DFT results

MFM capacitor at V = 0 (film: Pca21 Hf0.5Zr0.5O2 (001), both electrodes: TiN (111) with Ti termination), 8 cation planes thick, ordered alloy, rock-salt TiN strained to fit the film, abrupt single-domain model, polarization counted from cubic fluorite, with W in place of the metal of the electrode's first plane at its top interface, at the top electrode
functional: LDA on r2SCAN+rVV10 geometries
remark: the same calculation in r2SCAN+rVV10 missed its lab check; includes any change in the interface's bonding
electron barrier change ΔΦn upon polarization switching (away from the electrode minus toward it): -0.28 eV